Simulation summary

[ωB97M-V//ωB97X-D3(BJ)] the gas-phase ion-pair formation e⁻ + TiCpF2 → TiCpF⁺ + F⁻ + e⁻ (remark: not checked against measurements): thermochemical threshold at 0 K = 9.19 eV
[B2GP-PLYP-D3(BJ)//ωB97X-D3(BJ)] the gas-phase dissociative ionization e⁻ + B(SiCl3)Cl2 → B(SiCl3)Cl⁺ + Cl + 2 e⁻ (remark: not checked against measurements): thermochemical threshold at 0 K = 12.25 eV
[PBE0-D3(BJ)//ωB97X-D3(BJ)] the gas-phase dissociative ionization e⁻ + nPrCOOH → CH3CH2CHC(O)OH⁺ (rearranged) + H + 2 e⁻, parent molecule: butyric acid: thermochemical threshold at 0 K = 10.46 eV
[CCSD(T)//ωB97X-D3(BJ)] SiH3 + I⁺ + 2e⁻ channel in the electron ionization of gas-phase SiH3I (remark: not checked against measurements): thermochemical threshold at 0 K = 13.32 eV
[PBE0-D3(BJ)//ωB97X-D3(BJ)] SnCl(NH3) + Cl⁻ channel of DEA to gaseous SnCl2(NH3) (remark: not checked against measurements): thermochemical threshold at 0 K = 0.62 eV
[PBE0-D3(BJ)//ωB97X-D3(BJ)] WHF + H⁻ channel of DEA to gaseous WH2F (remark: not checked against measurements): thermochemical threshold at 0 K = 2.36 eV
[CCSD(T)//ωB97X-D3(BJ)] the gas-phase dissociative ionization e⁻ + Mn(CO)3 → Mn(CO)2⁺ + CO + 2 e⁻ (remark: not checked against measurements; a large triples correction; spin-contaminated): thermochemical threshold at 0 K = 7.49 eV
[CCSD(T)//ωB97X-D3(BJ)] gas-phase dissociative electron attachment e⁻ + Ti(OMe) → Ti + OCH3⁻ (remark: not checked against measurements; a ground state's spin is unsure): thermochemical threshold at 0 K = 2.35 eV
[ωB97M-V//ωB97X-D3(BJ)] gas-phase dissociative ionization e⁻ + Ta(NtBu)(OH)2 → Ta(NtBu)(OH)⁺ + OH + 2 e⁻ (remark: not checked against measurements): thermochemical threshold at 0 K = 12.17 eV
[B2GP-PLYP-D3(BJ)//ωB97X-D3(BJ)] gas-phase dissociative electron attachment e⁻ + TaCl5(SMe2) → TaCl4(SMe2) + Cl⁻ (remark: not checked against measurements): thermochemical threshold at 0 K = 0.23 eV
[r2SCAN-D4//ωB97X-D3(BJ)] gas-phase electron-impact dissociative ionization W(CF3)F5 + e⁻ → CF3⁺ + WF5 + 2e⁻ (remark: not checked against measurements): thermochemical threshold at 0 K = 11.09 eV
[ωB97M-V//ωB97X-D3(BJ)] the gas-phase dissociative electron attachment e⁻ + HfCpMe → HfCp + CH3⁻ (remark: not checked against measurements; spin-contaminated): thermochemical threshold at 0 K = 3.08 eV
[B2GP-PLYP-D3(BJ)//ωB97X-D3(BJ)] gas-phase dissociative electron attachment e⁻ + MeNH2 → NHMe + H⁻, parent molecule: methylamine (remark: not checked against measurements): thermochemical threshold at 0 K = 3.61 eV
[r2SCAN-D4//ωB97X-D3(BJ)] the gas-phase ion-pair formation e⁻ + SnHEt → SnEt⁺ + H⁻ + e⁻ (remark: not checked against measurements): thermochemical threshold at 0 K = 8.65 eV
[CCSD(T)//ωB97X-D3(BJ)] RuCl2(NH2)⁻ + Cl dissociation channel of electron attachment to an isolated RuCl3(NH2) molecule (remark: not checked against measurements; some of this molecule's thresholds have a large triples correction): thermochemical threshold at 0 K = 0.12 eV
[ωB97M-V//ωB97X-D3(BJ)] gas-phase dissociative ionization e⁻ + Et2S → CH3CHSCH2CH3 + H⁺ + 2 e⁻, parent molecule: diethyl sulfide (remark: not checked against measurements): thermochemical threshold at 0 K = 17.34 eV